{"compound": "(1 1 0)-oriented orthorhombic BeSiAsP surface", "space_group": "#24", "system": "BeSiAs2 termination above BeSiP2 and, on the other side, BeSiP2 termination above BeSiAs2", "method": "r2SCAN", "surface energy averaged over both terminations [J m⁻²]": 1.09, "offset of the empty surface band minimum below the bulk CBM [eV]": 0.52, "average isotropic surface stress (positive = tensile) [N/m]": 0.7}
{"compound": "Li23Sr6", "space_group": "Fm-3m", "system": "(111) surface, ending in Li over 3 Li and, on the other side, ending in 3 Li over 3 Sr", "method": "r2SCAN", "surface energy averaged over both terminations [J m⁻²]": 0.47, "average isotropic surface stress (positive = tensile) [N/m]": 0.3}
{"compound": "tetragonal SrAu4Cd2 intermetallic", "space_group": "#139", "system": "(1 1 0) face, SrAu2 termination above Au and, on the other side, Au termination above 2 Cd", "method": "r2SCAN", "surface energy averaged over both terminations [J m⁻²]": 0.76, "average isotropic surface stress (positive = tensile) [N/m]": 1.5}
{"compound": "cubic ErAu intermetallic", "space_group": "#221", "system": "(1 1 1) face, Er termination above Au and, on the other side, Au termination above Er", "method": "r2SCAN", "surface energy averaged over both terminations [J m⁻²]": 1.23, "average isotropic surface stress (positive = tensile) [N/m]": 1.5}
{"compound": "trigonal CaCu2F9 (calcium copper fluoride)", "space_group": "#150", "system": "(01-11) face, a half-occupied layer of F termination above F and 3 F and, on the other side, a half-occupied layer of F termination above F and F", "method": "r2SCAN", "remark": "The work function lies outside the usual range, so it may be wrong; The electron affinity lies outside the usual range, so it may be wrong", "surface energy averaged over both terminations [J m⁻²]": 0.34, "average isotropic surface stress (positive = tensile) [N/m]": 0.5}
{"compound": "monoclinic LaYb3S6 (lanthanum ytterbium sulfide)", "space_group": "#11", "system": "(0 0 1) face, S termination above Yb and S and, on the other side, S termination above Yb", "method": "r²SCAN+rVV10", "surface energy averaged over both terminations [J m⁻²]": 0.95, "average isotropic surface stress (positive = tensile) [N/m]": 0.0}
{"compound": "(1 0 0)-oriented B2 CuGd surface", "system": "Gd termination above Cu and, on the other side, Cu termination above Gd", "method": "r2SCAN", "surface energy averaged over both terminations [J m⁻²]": 1.45, "average isotropic surface stress (positive = tensile) [N/m]": 0.5}
{"compound": "ZnMn4O8", "space_group": "R-3m", "system": "(0001) surface, ending in 4 O over 4 Mn and, on the other side, ending in Zn over 4 O", "method": "r2SCAN", "surface energy averaged over both terminations [J m⁻²]": 0.69, "average isotropic surface stress (positive = tensile) [N/m]": 0.9}
{"compound": "GaV3O8", "space_group": "Cm", "system": "(111) surface, ending in O over V (out of GaV), O and VO and, on the other side, ending in O over Ga (out of GaV), O and V", "method": "r²SCAN+U", "surface energy averaged over both terminations [J m⁻²]": 0.70, "average isotropic surface stress (positive = tensile) [N/m]": -0.5}
{"compound": "(0 1 1)-oriented orthorhombic CuGe2As3 surface", "space_group": "#44", "system": "a half-occupied layer of Cu termination above As", "method": "r2SCAN", "surface energy averaged over both terminations [J m⁻²]": 0.82, "average isotropic surface stress (positive = tensile) [N/m]": 2.1}
{"compound": "hexagonal LuAuSi (lutetium gold silicide)", "space_group": "#187", "system": "(10-10) face, Au termination above Si and, on the other side, Lu termination above Si", "method": "r2SCAN", "surface energy averaged over both terminations [J m⁻²]": 1.69, "average isotropic surface stress (positive = tensile) [N/m]": -0.1}
{"compound": "tetragonal SrCaMo2O8 (strontium calcium molybdenum oxide)", "space_group": "#119", "system": "(1 0 1) face, Ca termination above 2 O and, on the other side, Sr termination above 2 O", "method": "r2SCAN", "surface energy averaged over both terminations [J m⁻²]": 0.53, "occupied surface-state energy referenced to the valence band top [eV]": 0.19, "average isotropic surface stress (positive = tensile) [N/m]": 0.1}
{"compound": "orthorhombic CaAuSi (calcium gold silicide)", "space_group": "#44", "system": "(0 1 1) face, Au termination above Ca and, on the other side, Ca termination above Si", "method": "r2SCAN", "surface energy averaged over both terminations [J m⁻²]": 0.80, "average isotropic surface stress (positive = tensile) [N/m]": 0.7}
{"compound": "C4H14Br4N2Pb", "space_group": "P-1", "system": "(001) surface, ending in 2 H over 2 H and N and, on the other side, ending in 2 Br over 2 Pb, 2 Br, 2 H, 2 H and N", "method": "r²SCAN+rVV10", "surface energy averaged over both terminations [J m⁻²]": 0.26, "average isotropic surface stress (positive = tensile) [N/m]": 0.1}
{"compound": "coldwellite (Ag2Pd3S)", "system": "(1 1 1) face, S (out of Pd3S) termination above 3 Pd and, on the other side, 3 Ag termination above Ag, 3 Pd (out of Pd3S) and Ag", "method": "r2SCAN", "surface energy averaged over both terminations [J m⁻²]": 0.96, "average isotropic surface stress (positive = tensile) [N/m]": 1.5}
{"compound": "tetragonal RhIn2 intermetallic", "space_group": "#123", "system": "(1 1 0) face, Rh termination above 2 In and, on the other side, 2 In termination above Rh", "method": "r2SCAN", "surface energy averaged over both terminations [J m⁻²]": 1.20, "average isotropic surface stress (positive = tensile) [N/m]": 0.1}
{"compound": "La4CoSnBi", "space_group": "Cmcm", "system": "(110) surface, ending in half a plane of Co over Sn and, on the other side, ending in half a plane of Co over Bi", "method": "r2SCAN", "surface energy averaged over both terminations [J m⁻²]": 0.78, "average isotropic surface stress (positive = tensile) [N/m]": 0.5}
{"compound": "tetragonal Ta4FeP (tantalum iron phosphide)", "space_group": "#124", "system": "(0 0 1) face, FeP termination above 4 Ta and, on the other side, 4 Ta termination above FeP", "method": "r2SCAN", "surface energy averaged over both terminations [J m⁻²]": 2.53, "average isotropic surface stress (positive = tensile) [N/m]": 2.9}
{"compound": "orthorhombic Co4GaAl3 intermetallic", "space_group": "#47", "system": "(0 1 1) face, CoAl termination above CoAl and CoGa and, on the other side, CoAl termination above CoGa", "method": "r2SCAN", "surface energy averaged over both terminations [J m⁻²]": 2.68, "average isotropic surface stress (positive = tensile) [N/m]": 2.9}
{"compound": "hexagonal GdZnIn intermetallic", "space_group": "#194", "system": "(0001) face, ZnIn termination above Gd and, on the other side, Gd termination above ZnIn", "method": "r2SCAN", "surface energy averaged over both terminations [J m⁻²]": 1.07, "average isotropic surface stress (positive = tensile) [N/m]": 0.4}
{"compound": "trigonal Mg4CdS5 (magnesium cadmium sulfide)", "space_group": "#156", "system": "(01-11) face, Mg termination above S, Mg and S and, on the other side, Cd termination above S, Cd and S", "method": "r2SCAN", "surface energy averaged over both terminations [J m⁻²]": 0.70, "average isotropic surface stress (positive = tensile) [N/m]": -0.2}
{"compound": "orthorhombic La2NiRhZn4 intermetallic", "space_group": "#38", "system": "(0 0 1) face, a half-occupied layer of La termination above 2 Zn and Ni and, on the other side, a half-occupied layer of La termination above La, 2 Zn and Rh", "method": "r2SCAN", "surface energy averaged over both terminations [J m⁻²]": 1.14, "average isotropic surface stress (positive = tensile) [N/m]": 1.2}
{"compound": "tetragonal LaCuGa3 intermetallic", "space_group": "#107", "system": "(1 1 2) face, Cu termination above LaGa2 and, on the other side, Ga termination above LaGa2", "method": "r2SCAN", "surface energy averaged over both terminations [J m⁻²]": 1.08, "average isotropic surface stress (positive = tensile) [N/m]": 1.2}
{"compound": "Sr2Cr3As2O2", "space_group": "I4/mmm", "system": "(114) surface, ending in Cr over SrAs and, on the other side, ending in SrAs over Cr2O2", "method": "r2SCAN", "surface energy averaged over both terminations [J m⁻²]": 1.23, "average isotropic surface stress (positive = tensile) [N/m]": 0.2}